First-principles data

polar dissociation of an isolated TiF4(PH3) molecule to TiF3(PH3)⁺ and F⁻ by electron impact
functional: CCSD(T)//ωB97X-D3(BJ)
remark: not checked against measurements; some of this molecule's thresholds have a large triples correction
minimum energy thermochemically required for the reaction at 0 K: 9.52 eV

Q³ α-cristobalite SiO2(101) surface (4.9 SiOH nm⁻²), band of the Si-O stretch of O bonded to Hf and Si (mixed with the Hf-O stretch of O bonded to Hf and Si; one mode per cell) at the reacting site after the step Hf-O-H* + Hf(NMe2)4 → Hf-O-Hf(NMe2)3* + HNMe2 (earlier: HfCl4 binds at O-H and loses Cl as HCl, then H2O replaces the grafted group's Cl with OH, releasing HCl (three times)), 1.6 nm² cell
functional: rev-vdW-DF2
remark: such values missed their lab check in r2SCAN+rVV10; the product may have lower forms
harmonic vibrational wavenumber ν̃: 1014 cm^-1

rs-ZnO with 2.08% Sn and 2.08% charge-compensating vacancies on the cation sites, stress-free, one quasi-random Zn46SnO48 cell
functional: HSE06 on r2SCAN+rVV10 geometries
remark: the same calculation in r2SCAN+rVV10 missed its lab check
energy relative to the wurtzite-type (B4) structure: 217.6 meV per formula unit

Al1 N1, (Y(Al)–Li(Al)) defect complex, charge -1, spin 1/2, about Cs symmetry, nucleus: Al with 4 N at 1.87 to 1.90 Å, 3.09 Å from the atom with the most spin
functional: DD-PBE0 on HSE06 geometries
e²qQ/h of ²⁷Al: -1.70 MHz
spin density integrated over the atom's Voronoi cell: -0.001 electrons

IrCl(CO)3 on the (111) surface of iridium precovered with 5.8 CO species per nm², 1.03 nm² cell
functional: r2SCAN+rVV10//rev-vdW-DF2
remark: the same calculation in rev-vdW-DF2 missed its lab check on clean surfaces; the layer rearranges into a higher form than its reference, and a lower one may exist; it may split as it lands
change in adsorption energy relative to the clean surface (positive = weaker binding): 0.86 eV

bare amorphous Al2O3, Cl atom (bonded to Al, and to Al of the surface; Cl-Al 2.61 Å, Cl-surface Al 2.18 Å) of intact adsorbed AlCl3, coverage 0.90 per nm²
functional: HSE06 ΔSCF on r2SCAN+rVV10 geometries
remark: its lab check passed, but had no case like this; one small patch, and a learned potential made the glass; partly dissociated, with a bond stretched by over 18%; a bond of the surface opens
Cl 2p3/2 core-level binding energy (CLBE, from the surface's pre-adsorption vacuum level, aligned to one measured peak): 205.50 eV

O vacancy near the interface of Hf0.5Zr0.5O2/SiO2 on the Si(001) substrate, 0.1 Å into the amorphous Hf0.5Zr0.5O2 from interface 2, the first interface of SiO2 with Hf0.5Zr0.5O2
functional: HISS
remark: one site in one model; the defect moves or rebonds away from this site; includes a wider rearrangement of the stack; a lower state of another sort isn't counted; a lower structure may be missing; the same calculation in HSE06 missed its lab check
thermodynamic transition level ε(+2/0) relative to the Si valence band maximum: 1.02 eV

amorphous InZnO_x (In/Zn = 2/1), O atom (bonded to 4 In at 2.13 to 2.23 Å), defect-free, quenched sample 5
functional: r²SCAN
remark: such values missed their lab check; a learned potential made the glass
¹⁷O NMR quadrupolar coupling parameter C_Q: -2.24 MHz
EFG asymmetry parameter η: 0.33

hydroxyl-covered m-HfO2(-111) with terminal OH at 2.3/nm², bridging OH at 2.3/nm² and H2O at 2.3/nm², Cl atom (no bond to the surface; accepting 3 H bonds from O) of reacted SiCl4 (split into Cl3Si (on Hf and O) and Cl (with no bond to the surface)), coverage 0.76 per nm²
functional: HSE06 ΔSCF on r2SCAN+rVV10 geometries
remark: not checked against measurements; other products may be lower
ΔBE(Cl 2p3/2) vs. Cl bonded to Si in SiCl4(g): -4.56 eV

bare wurtzite ZnO(10-10), ordered monolayer of the phosphonic acid C6H6F9O3P (R-PO(OH)2 → RPO3H* + H*, R = 1H,1H,2H,2H-perfluorohexyl, H* on a surface anion)
functional: optB88-vdW on rev-vdW-DF2 geometries
remark: not checked against measurements; a small difference, which magnifies errors
reaction energy per additional molecule as coverage goes from 1.99 to 2.39 nm⁻² (negative if favourable): -3.8 eV
reaction energy per additional molecule as coverage goes from 2.39 to 2.98 nm⁻² (negative if favourable): -4.5 eV

Si, (S(Si)–In(Si)) defect complex, net spin 0 μB at charge +1 and 1 μB at charge 0
functional: HISS + one-dimensional multiphonon theory with HSE06 coupling
remark: from an extrapolated curve; other routes probably dominate; such values missed their lab check badly, and real capture can be far faster
direct multiphonon electron capture cross-section at 300 K, charge state +1: 6.9e-15 cm²

H_i near the a-Al2O3/bixbyite In2O3(001) interface, 2.6 Å into the bixbyite In2O3 from interface 2, bonded to 1 O at charge +1, bonded to 1 Al + 1 In at charge -1
functional: HSE06
remark: one site in one model; this method missed its lab check
isotropic H-1 hyperfine coupling constant of the atom with the largest spin density, charge state 0: 1206.3 MHz

bare (0001) facet of β-phase Si3N4, band of the C-H stretch of CH3 bonded to two Si (the 2nd highest in wavenumber of 3 such; one mode per cell) at the reacting site after the step SiMe3(NMe2) → SiMe3* + NMe2*, 1.5 nm² cell
functional: PBEsol
remark: such values missed their lab check in r2SCAN+rVV10; the product may have lower forms
harmonic vibrational wavenumber ν̃: 2887 cm^-1

Si vacancy near the interface of nitrided SiO2 on Si0.75Ge0.25(110) strained to Si, 2.7 Å into the Si0.75Ge0.25 from interface 1, at a site bonded to 2 Ge + 2 Si
functional: HSE06
remark: one site in one model; a nearby site is lower; a lower state of another sort isn't counted; the defect moves or rebonds away from this site; includes a wider rearrangement of the stack; its rebonding leaves an atom further out short of a bond; not converged with the cell's size; this method missed its lab check
(+1/0) charge transition level above the VBM of Si0.75Ge0.25: 0.10 eV
CTL (+1/0) depth below the Si0.75Ge0.25 CBM: 0.80 eV
+1/0 trap level above the valence band edge of amorphous SiO2: 3.87 eV
E_CBM(a-SiO2) − ε(+1/0): 3.61 eV

amorphous InGaO_x (In/Ga = 1/1), In atom (bonded to 5 O; 3.55 Å from the defect) at an O vacancy (charge +2; the missing O was bonded to 3 Ga; nearest metals Ga at 2.0 Å, Ga at 2.2 Å, Ga at 2.3 Å, Ga at 3.2 Å and In at 3.5 Å)
functional: LAK on r2SCAN geometries
remark: such values missed their lab check, which had only other elements; a learned potential made the glass
¹¹⁵In quadrupolar coupling constant C_Q: 247 MHz

the second intermediate in the aqueous cleavage of the Si-Ge bond of Si(OH)3-Ge(SiH3)3 (a cluster model of SiGe) by water, 3 further explicit waters, in pure water, associative path; at this point: with the bond broken and a new group on the center
functional: B3LYP-D4/C-PCM
Si-Ge bond distance (bond to the leaving group): 4.339 Å

4H-SiC, (V(Si)–C(Si)) defect complex, 4H polytype, charge -2, Cs symmetry, local vibrational mode: the 4th highest of 4 found about its light atoms, in a phonon gap
functional: r²SCAN
remark: its lab check passed, but had no case like this; the ground state's spin is unsure; further local modes may be missing
ω_harm: 643 cm^-1

gaseous BCl(NEt2), name: chloro(diethylamido)boron
functional: binary-encounter-Bethe (BEB) theory on G0W0 levels//ωB97X-D3(BJ)
remark: not checked against measurements
70 eV total electron ionisation (EI) cross-section: 19.2 Å²
100 eV total electron ionisation (EI) cross-section: 18.6 Å²
200 eV total electron ionisation (EI) cross-section: 14.6 Å²
500 eV total electron ionisation (EI) cross-section: 8.45 Å²
1000 eV total electron ionisation (EI) cross-section: 5.10 Å²

Si3Ge (P-4m2) with Bi on 3.12% of the Ge sites (3.8×10²⁰ cm⁻³), ordered alloy, periodic array of neutral dopants, at the undoped r2SCAN lattice, no spin-orbit coupling
functional: LAK on r2SCAN geometries
remark: not checked against measurements
energy of the lowest split conduction-band-edge level in the doped crystal relative to the undoped edge: -0.149 eV
fraction of conduction-band-edge spectral weight in the lowest of the split levels: 84 %
change in energy on doping of the second-lowest level arising from the conduction band edge splitting: 0.233 eV
fraction of conduction-band-edge spectral weight in the second lowest of the split levels: 11 %

the reaction AlH3(N(CH3)3)* → AlH2(N(CH3)3)* + H* on Ru(0001) precovered with 11.8 F per nm², 1.02 nm² cell
functional: RPBE//rev-vdW-DF2
remark: the saddle has no imaginary mode on a rigid slab; the saddle is mainly another motion than the bond's breaking; the clean surface's value is doubtful
transition-state destabilization relative to the clean surface, both energies referenced to the gas (positive = less stable): -0.17 eV

gaseous GeCl(NMe2), name: chloro(dimethylamido)germanium
functional: G0W0@ωB97X-D3(BJ)//ωB97X-D3(BJ)
BE of occupied level 1 (levels counted from the highest, degeneracies grouped): 9.3 eV
BE of occupied level 2 (levels counted from the highest, degeneracies grouped): 9.7 eV
BE of occupied level 3 (levels counted from the highest, degeneracies grouped): 11.4 eV
BE of occupied level 4 (levels counted from the highest, degeneracies grouped): 12.4 eV
BE of occupied level 5 (levels counted from the highest, degeneracies grouped): 13.6 eV
BE of occupied level 6 (levels counted from the highest, degeneracies grouped): 14.3 eV

amorphous GaZnO_x (Ga/Zn = 1/5), Zn atom (bonded to 4 O; 3.74 Å from the defect) at an O vacancy (charge 0; the missing O was bonded to 1 Ga and 3 Zn; nearest metals Zn at 1.5 Å, Zn at 1.6 Å, Zn at 1.6 Å, Ga at 2.6 Å and Zn at 3.2 Å)
functional: HSE06 on r2SCAN geometries
remark: such values missed their lab check; a learned potential made the glass
nuclear quadrupole coupling constant C_Q of ⁶⁷Zn: -31.2 MHz

HfI4/HfSi(210) (Si termination, lattice parameters b < c < a)
functional: RPBE//rev-vdW-DF2
remark: the same calculation in rev-vdW-DF2 missed its lab check on binding energies
Gibbs adsorption energy within the harmonic approximation at 200 °C and 10 Pa: -0.04 eV
Gibbs adsorption energy within the harmonic approximation at 300 °C and 10 Pa: 0.24 eV
Gibbs adsorption energy within the harmonic approximation at 400 °C and 10 Pa: 0.52 eV

amorphous InZnO_x (In/Zn = 1/3), In atom (bonded to 5 O; 2.92 Å from the defect) at interstitial H (charge -1; as a hydroxyl; nearest metals Zn at 2.4 Å, Zn at 2.4 Å, Zn at 2.7 Å, Zn at 2.8 Å and Zn at 2.9 Å)
functional: HSE06 on r2SCAN geometries
remark: such values missed their lab check, which had only other elements; a learned potential made the glass; it may ionize in a larger cell; metals trap two of the electrons, and in HSE06 such forms are almost never as stable as charge +1; includes a lasting rearrangement of the glass
¹¹⁵In quadrupolar coupling constant C_Q: 158 MHz

complex formation in water (C4H6O5 + [Ge(OH)6]²⁻ → [Ge(C4H3O5)(OH)3]²⁻ + 3 H2O), ligand, in any protonation state: L-malate
functional: ωB97M-V/C-PCM//B3LYP-D4 with no outer waters
remark: not checked against measurements, and ωB97M-V/SMD's mean absolute error on binding constants is 9.3 log units
log K value for the reaction at 25 °C: 29.8

oxygen-vacancy–nitrogen complex near the interface of a-SiO2-capped β-Ga2O3(-201), 1.0 Å into the β-Ga2O3 from interface 1
functional: HISS
remark: one site in one model; not checked against measurements
passivation reaction energy (negative if exothermic) exchanging atoms with N2 molecules (Fermi level at mid-gap of β-Ga2O3): 1.91 eV
passivation reaction energy (negative if exothermic) from NH3, releasing 3/2 H2 (Fermi level at mid-gap of β-Ga2O3): 3.14 eV

bare hexagonal La2O3(0001), reaction La* + 3 CH3COOH(g) → La vacancy holding 3 H + La(CH3COO)3(g) at a top La atom (originally bonded to 6 O), 1.20 nm² cell
functional: ωB97M-V//r2SCAN+rVV10
remark: r2SCAN+rVV10 missed its lab check on which materials etch
overall reaction energy per removed atom: -1.44 eV

the gas-phase dissociation Si(GeH3)(NMe2)3 → Si(NMe2)3 + GeH3
functional: r2SCAN-D4//ωB97X-D3(BJ)
remark: not checked against measurements
bond cleavage energy at 0 K: 2.97 eV

monoclinic ZrO2, (Ta(Zr)–Cl(O)) defect complex, charge -1, spin 1/2, on the O site with 3 Zr at a mean 2.09 Å, about C1 symmetry, nucleus: O with 3 Zr at 2.08 to 2.27 Å and 1 Ta at 2.16 Å, 2.16 Å from the atom with the most spin
functional: r2SCAN on HSE06 geometries
remark: this charge is never the stable one
¹⁷O nuclear quadrupole coupling e²Qq/h: -1.88 MHz
spin density integrated over the atom's Voronoi cell: 0.041 electrons

gas-phase ligand-exchange reaction AlH(CH3)2 + BBr3 → AlH(CH3)Br + BBr2CH3
functional: transition-state theory with Eckart tunneling on r2SCAN-D4//ωB97X-D3(BJ)
remark: not checked against measurements; overstated, as the saddle lies below the reactants
log10 of the high-pressure-limit rate constant (cm³ molecule⁻¹ s⁻¹) at 100 °C: -15.8
log10 of the high-pressure-limit rate constant (cm³ molecule⁻¹ s⁻¹) at 200 °C: -15.6
log10 of the high-pressure-limit rate constant (cm³ molecule⁻¹ s⁻¹) at 300 °C: -15.4
log10 of the high-pressure-limit rate constant (cm³ molecule⁻¹ s⁻¹) at 400 °C: -15.3

gaseous ScPhCl2⁻, doublet, rearranged, anion of: dichloro(phenyl)scandium
functional: ωB97X-D3(BJ)
distance between the closest pair of scandium and carbon atoms: 2.272 Å
distance between the closest pair of scandium and chlorine atoms: 2.407 Å

surface reaction SiClF3_ads → SiF3_ads + Cl_ads on CoSi2(110), Co/Si termination
functional: optB88-vdW//rev-vdW-DF2
remark: not checked against measurements
reaction energy with each species adsorbed separately: -0.73 eV